ZnSiO3 ilmenite, As substituting for Si (As_Si), on 1 of 8 sublattice sites by PBEsol+D3 => total magnetic moment per cell 0.926 μ_B, maximum site-projected spin moment 0.220 μ_B
antiperovskite Sm3AlC, Sn substituting for Al (Sn_Al), on 1 of 8 sublattice sites by DFT (PBEsol) => D(E) averaged from about 0.4 eV below to about 0.4 eV above E_F 4.282 states/eV per atom, spin polarization near E_F 77.08 %, total magnetic moment per cell 133.8 μ_B, maximum site-projected spin moment 5.296 μ_B